Compound & Symmetry & Case & expt. & Method & Remark & Calculated E$_{g}$^dir [eV] \\
\hline
PtSSe & Pm, no. 6 & - & - & HSE06+D3 & - & 1.169 \\
SrPdAs & P6$_{3}$/mmc, no. 194 & (11-20) face, slab thickness = 4.2 Å & - & HISS & doubtful & 0.270 \\
BaCaSn & Pnma, no. 62 & (001) face, slab thickness = 4.8 Å & - & PBEsol+D3(BJ) & doubtful & 1.067 \\
AsSeCl & C2/m & sheet, 3 layers & - & DFT (LDA) & - & 1.238 \\
Sb$_{3}$AsSe$_{6}$ & P2$_{1}$/m, no. 11 & 2D form, 2L & - & r2SCAN+D3(BJ) & - & 0.605 \\
ordered GaP$_{0.6}$As$_{0.4}$ & Imm2, no. 44 & - & GaP0.6As0.4 (alloy, F-43m): smallest direct gap = 2.16 eV (polycrystal, 1e+17 carriers per cm³, 300 K, electroreflectance) & HISS & - & 2.389 \\
AgIn2PSe2 & I-4m2 & (100) surface, 4.2 Å film & - & DFT (r2SCAN) & - & 0.590 \\
MgZn4S4Te & R3m & - & - & OFR2 & - & 0.507 \\
Ag$_{2}$GeSTe$_{2}$ & Cmc2$_{1}$, no. 36 & (100) face, slab thickness = 19.5 Å & - & DFT (LDA) & - & 0.244 \\
Ag2SeO4 & Fddd & (001) surface, 15.7 Å film & - & DFT (PBEsol) & - & 0.446 \\
In2S3 & Cmc21 & sheet, 1 layer & bulk In2S3 (β, I41/amd): smallest direct gap = 2.0 eV (300 K, optical) & DFT (LDA) & - & 1.788 \\
ZnO & I4cm & (110) surface, 13.5 Å film & bulk ZnO (P63mc): band gap = 3.2 eV (bulk) & hybrid DFT (HSE06) & - & 2.873 \\